We ran PW6B95-D3(BJ)//ωB97X-D3(BJ) on the vapor-phase ligand metathesis of TiBr4 with BCl3 giving TiBr3Cl and BBrCl2 (remark: not checked against measurements) and found that its transition-state enthalpy at 298 K (relative to the separated reactants, singlet path, step 2 of 2) is 42.6 kJ/mol.

We ran GGA-PBEsol on Mn interstitial migration in ferroelectric orthorhombic HfO2 (path: the lowest for long-range travel along one line, charge 0) (remark: a change of spin could lower the barrier; a rival form or path lies close; the supercell may bias an open shell's anisotropy; not checked against measurements) and found that its lowest principal value of the saddle's elastic dipole less the ground state's orientation average (positive if it expands the crystal) is -2.5 eV, its middle principal value of the saddle's elastic dipole less the ground state's orientation average (positive if it expands the crystal) is 4.8 eV and its highest principal value of the saddle's elastic dipole less the ground state's orientation average (positive if it expands the crystal) is 15.8 eV.

We ran r2SCAN+rVV10 on the etch step (*N)2(*NH)SiF + PF5(g) → (*N)2SiF2···*NH(PF4) (PF5 adding across the Si-N back bond (to *NH)) on β-Si3N4(0001) with 6.0 NH2 and 6.0 NH per nm² (1.50 nm² cell) and found that its highest occupied level of the slab (before the step, relative to vacuum) is -4.42 eV and its lowest unoccupied level of the slab (before the step, relative to vacuum) is -0.56 eV.

We ran HSE06 on r2SCAN geometries on an O atom (bonded to 2 In and 1 Ga; 3.21 Å from the defect) at interstitial H (charge +1; as a hydroxyl; nearest metals Ga at 2.5 Å, In at 2.8 Å, In at 2.9 Å, In at 3.0 Å and In at 3.0 Å) in low-density amorphous InGaZnO4 (4.75 g/cm³) (remark: such values missed their lab check; a learned potential made the glass; includes a lasting rearrangement of the glass) and found that its quadrupole coupling C_Q of ¹⁷O is 3.43 MHz.

We ran scalar-relativistic LDA on the Na–Pt pair (neutral atoms, isolated) (most stable electronic state found, E = 0 for the dissociated atoms) (remark: not checked against measurements) and found that its interaction energy (0.25 Å apart) is 8157.7 eV, its interaction energy (0.3 Å apart) is 5208.8 eV, its interaction energy (0.35 Å apart) is 3492.9 eV, its interaction energy (0.4 Å apart) is 2437.0 eV, its interaction energy (0.45 Å apart) is 1743.7 eV and its interaction energy (0.5 Å apart) is 1266.4 eV.

When the aqueous oxidation of the Si-Si bond of Si(OH)3-SiH3 (a cluster model of silicon) by peracetic acid with HF (nonconcerted oxidation, 3 additional explicit H₂O, 1 M preformed etchant complex) is calculated with ωB97M-V/SMD//B3LYP-D4 (remark: this method missed its lab check), the Gibbs energy barrier at 25 °C (largest rise from the reactants or any minimum reached first) is 81.6 kJ/mol and the log10 of the Eyring rate per bond in s⁻¹ (25 °C, 1 mol/L of preassociated etchant) is -1.5.

When CNH2* dissociation to CNH* + H* on Si-terminated IrSi(011) (cell axes ordered b < a < c) is calculated with rev-vdW-DF2 (remark: this method missed its lab check), the activation barrier from the adsorbed reactant is 1.11 eV.

When hexagonal intermetallic Ba3Ga2Al3 (space group P6_3/mmc, No. 194) (structure optimized with r2SCAN) is calculated with r2SCAN with spin–orbit coupling, the mean Fermi velocity is 4.31 ×10⁵ m/s.

When Ti substituting for one Ni atom at a depth of 0.3 Å in Ni/Si-terminated NiSi(111) (cell edges b₀ < a₀ < c₀, Ti sits off the site in the optimized structure) is calculated with rev-vdW-DF2 (remark: this method missed its lab check on pure metals), the substitution energy (Ti taken from solid Ti, Ni returned to ferromagnetic solid Ni) is 0.34 eV and the segregation energy (from the like site 4.0 Å deep, negative if this site is favored) is -0.79 eV.

When gaseous NbF2⁺ (cation of: niobium difluoride) is calculated with ωB97M-V//ωB97X-D3(BJ), the ground-state spin multiplicity is 3.

We ran GGA-PBEsol on wurtzite-structure GaN with 25% of its cation sites occupied by Sb (0 GPa, Ga36Sb12N48 quasirandom supercell, single configuration) (remark: the same calculation in HSE06 missed its lab check) and found that its calculated band gap (counting any defect levels) is 0.53 eV.

When the gas-phase dissociation AlCl(OSiMe3)⁺ (rearranged) → AlCl + OSiMe3⁺ (rearranged) is calculated with ωB97M-V//ωB97X-D3(BJ) (remark: not checked against measurements), the dissociation energy at 0 K is 2.80 eV.

When Nb(CH2)(CH3)* → Nb(CH3)* + CH2* on Si-terminated NbSi2(10-12) is calculated with optB88-vdW//rev-vdW-DF2 (remark: the same calculation in rev-vdW-DF2 missed its lab check), the activation barrier from the adsorbed reactant is 0.72 eV.

When a Ga atom (bonded to 4 O; 2.57 Å from the defect) at an O vacancy (charge +2; the missing O was bonded to 1 In and 2 Ga; nearest metals In at 2.1 Å, Ga at 2.6 Å, Ga at 2.7 Å, Zn at 3.2 Å and In at 3.3 Å) in amorphous phase of In-Ga-Zn-O with 2:1:1 cation stoichiometry is calculated with HSE06 on r2SCAN geometries (remark: such values missed their lab check; a learned potential made the glass; the sign means little, as η is near 1), the quadrupole coupling C_Q of ⁷¹Ga is 19.0 MHz.

When an O atom (bonded to 2 Ga and 2 Zn; 3.20 Å from the defect) at an O vacancy holding two H (charge +2; as one H on metal and a hydroxyl; the missing O was bonded to 2 Ga and 2 Zn; nearest metals Ga at 1.8 Å, Zn at 2.2 Å, Ga at 2.3 Å, Zn at 2.5 Å and Ga at 3.2 Å) in amorphous gallium zinc oxide with an atomic Ga:Zn ratio of 5:1 is calculated with r²SCAN (remark: not checked against measurements; a learned potential made the glass; without the cell's charged background, about 0.2 eV higher per unit of positive charge; with the core hole its sign may differ), the initial-state O 1s binding-energy shift (relative to its element's mean in the defect-free film) is 0.81 eV and the initial-state O 1s binding-energy shift (relative to the same atom without the defect) is 0.36 eV.

We ran PBEsol on rescaled r2SCAN geometries on an isolated 0.19 nm thick (100) slab of cubic intermetallic Mo3Al (space group Pm-3n, No. 223) (1 atomic layer, both faces Al/Mo-terminated) (remark: this method missed its lab check on elements' work functions) and found that its work function is 4.24 eV.